DFT results

Q: What does r2SCAN+U and HSE06 give for Zn2Mn3O8 (P63mc) (remark: signs depend on the cell's orientation)?
A: The piezoelectric stress coefficient (e15) is 0.01 C/m², the piezoelectric stress coefficient (e31) is 0.26 C/m² and the piezoelectric stress coefficient (e33) is 0.14 C/m².

Task: estimate the r²SCAN result for CuInMo2O8 (C2/c) (temperature: 600 K).
Answer: frequency below which heat is carried (50%) 65 cm-1 and frequency below which heat is carried (90%) 306 cm-1

Q: What does r2SCAN+rVV10 give for Mn2TiTe6 (C2/m) (remark: without LO-TO splitting)?
A: The highest zone-center phonon frequency is 246 cm⁻¹.

Q: What does r²SCAN give for zircon-type lutetium phosphate (temperature: 300 K)?
A: The lattice thermal conductivity within one 100 nm grain (a) is 7.8 W/(m K), the lattice thermal conductivity within one 100 nm grain (b) is 7.8 W/(m K) and the lattice thermal conductivity within one 100 nm grain (c) is 9.6 W/(m K).

Q: What does PBEsol + SOC give for LaPt (Cmcm)?
A: The root mean square Fermi speed is 0.58 ×10⁶ m/s, the coupling weighted logarithmic mean phonon energy is 8.6 meV, the coupling weighted root mean square phonon energy is 10 meV, the lambda times mean square phonon energy is 43 meV², the phonon energy below which half of lambda lies is 9.1 meV and the highest phonon energy is 19 meV.

Task: estimate the r²SCAN result for Ba2Cu2O5 (Pna21) (temperature: 300 K).
Answer: lattice thermal conductivity 2.4 W/(m K), isotopically pure lattice thermal conductivity 2.4 W/(m K), lattice thermal conductivity in 100 nm grains 1.7 W/(m K), lattice thermal diffusivity 1.2 mm²/s, isochoric heat capacity 1.98 MJ/(m³ K) and heat capacity weighted anharmonic linewidth percent of frequency 2.2

Q: What does r²SCAN give for La2InSbO7 (Imma)?
A: The mean phonon frequency (La) is 135 cm-1, the mean phonon frequency (In) is 172 cm-1, the mean phonon frequency (Sb) is 238 cm-1 and the mean phonon frequency (O) is 407 cm-1.

Q: What does r²SCAN give for RbSmP4O12 (C2/c) (temperature: 300 K)?
A: The median free path (heat carriers) is 10 nm, the median speed (heat carriers) is 2.2 km/s and the median lifetime (heat carriers) is 4.8 ps.

Task: estimate the r2SCAN+rVV10 and HSE06 result for MnInAlSe4 (I-4).
Answer: largest longitudinal e 0.21 C/m², largest longitudinal d 4.1 pC/N, largest shear d 9.3 pC/N, size of hydrostatic d 0.0 pC/N, largest longitudinal g 53.4 mV m/N and largest thickness coupling k2 0.8 %

Q: What does r²SCAN give for potassium arsenite (KAsO2) (Pbcm)?
A: The strongest Raman line is 838 cm-1, the strongest Raman line percent of area is 20, the strongest Raman line efficiency is 95 ×10⁻⁹ per cm per sr, the total Raman efficiency is 480 ×10⁻⁹ per cm per sr and the mean electronic permittivity is 3.00.

Q: What does r²SCAN give for AgCu2VSe4 (P-42m) (remark: signs depend on the cell's orientation)?
A: The ions' part of the Pockels coefficient (r63) is -0.38 pm/V and the ions' part of the Pockels coefficient (r41) is -0.23 pm/V.

Q: What does r2SCAN + SOC give for hole carriers in Li2SeO4·H2O (P21) (remark: The holes are so heavy that they may hop rather than move in bands, which the calculation assumes)?
A: The Seebeck coefficient at 300 K (doping 1e+18 per cm³) is 820 μV/K, the Seebeck coefficient at 300 K (doping 1e+19 per cm³) is 622 μV/K, the Seebeck coefficient at 300 K (doping 1e+20 per cm³) is 423 μV/K and the Seebeck coefficient at 300 K (doping 1e+21 per cm³) is 224 μV/K.

Q: What does r2SCAN + SOC give for hole carriers in ZnAl4O7 (C2/c) (remark: The holes are so heavy that they may hop rather than move in bands, which the calculation assumes)?
A: The Seebeck coefficient at 600 K (doping 1e+18 per cm³) is 852 μV/K, the Seebeck coefficient at 600 K (doping 1e+19 per cm³) is 654 μV/K, the Seebeck coefficient at 600 K (doping 1e+20 per cm³) is 456 μV/K and the Seebeck coefficient at 600 K (doping 1e+21 per cm³) is 258 μV/K.

Task: estimate the r²SCAN result for BaZnOSe (P3m1).
Answer: mean phonon frequency (Ba) 95 cm-1, mean phonon frequency (Zn) 145 cm-1, mean phonon frequency (O) 358 cm-1 and mean phonon frequency (Se) 130 cm-1

Task: estimate the r2SCAN + SOC result for hole carriers in Cu4TiS4 (I-42m).
Answer: Seebeck coefficient at 300 K (doping 1e+18 per cm³) 690 μV/K, Seebeck coefficient at 300 K (doping 1e+19 per cm³) 492 μV/K, Seebeck coefficient at 300 K (doping 1e+20 per cm³) 298 μV/K and Seebeck coefficient at 300 K (doping 1e+21 per cm³) 134 μV/K

Task: estimate the r²SCAN result for ditantalum silicide (Ta2Si) (I4/mcm).
Answer: rms displacement along one axis at 0 K (Ta) 0.027 Å and rms displacement along one axis at 0 K (Si) 0.041 Å

Q: What does r²SCAN give for Ba(ClO4)2·3H2O (P63/m)?
A: The vibrational free energy (50 K) is 151 meV/atom, the vibrational free energy (100 K) is 148 meV/atom, the vibrational free energy (200 K) is 137 meV/atom, the vibrational free energy (298 K) is 120 meV/atom, the vibrational free energy (600 K) is 40 meV/atom and the vibrational free energy (1000 K) is -113 meV/atom.

Task: estimate the r2SCAN+rVV10 result for SrBi2O4 (C2/m) (at 300 K).
Answer: median speed (heat carriers along the worst direction) 1.1 km/s and median lifetime (heat carriers along the worst direction) 26 ps

Task: estimate the r2SCAN + SOC result for Cu2HgGeTe3S (Cm) (remark: The undoped crystal's own electrons and holes change the coefficient by 10 μV/K or more up to 10²⁰ per cm³ at 300 K, up to 10²⁰ at 600 K and up to 10²⁰ at 900 K, and the second set's often at heavier doping and lower temperature too. Those values, of which some even have their sign reversed, hang on the overlap, and on giving electrons and holes the same relaxation time. r2SCAN can close a real gap. HSE06 gives these bands a gap of 0.27 eV).
Answer: undoped Seebeck coefficient with scattering by density of states (300 K) -62 μV/K, undoped Seebeck coefficient with scattering by density of states (600 K) -65 μV/K and undoped Seebeck coefficient with scattering by density of states (900 K) -59 μV/K

Q: What does r²SCAN give for Rb2Ni3S4 (Fmmm)?
A: The highest polar longitudinal frequency is 364 cm-1.

Task: estimate the r²SCAN result for HfSnO4 (Cmmm).
Answer: electronic permittivity 4.18, ionic permittivity 12.2, refractive index 2.04, birefringence 0.131, reflectance below the gap 0.118 and electronic polarisability 9.10 Å³ per formula unit

Q: What does r2SCAN + SOC give for MgHg2Te3 (Cmc21) (remark: The undoped crystal's own electrons and holes change the coefficient by 10 μV/K or more up to 10¹⁸ per cm³ at 600 K and up to 10¹⁹ at 900 K, and the second set's often at heavier doping and lower temperature too. Those values, of which some even have their sign reversed, hang on the gap, and on giving electrons and holes the same relaxation time. r2SCAN usually makes a gap too narrow. HSE06 gives these bands a gap of 0.83 eV)?
A: The undoped carriers of each sign (300 K) is 8e+13 per cm³, the undoped carriers of each sign (600 K) is 5e+16 per cm³ and the undoped carriers of each sign (900 K) is 5.8e+17 per cm³.

Q: What does r²SCAN give for Sc4Se5S (C2/m) (at 300 K)?
A: The median free path (heat carriers) is 30 nm, the median speed (heat carriers) is 2.2 km/s and the median lifetime (heat carriers) is 13 ps.

Q: What does HSE06 + SOC give for CB electrons in RbBe2P3O10 (C2/c)?
A: The Seebeck coefficient at 900 K (doping 1e+18 per cm³) is -557 μV/K, the Seebeck coefficient at 900 K (doping 1e+19 per cm³) is -360 μV/K and the Seebeck coefficient at 900 K (doping 1e+20 per cm³) is -174 μV/K.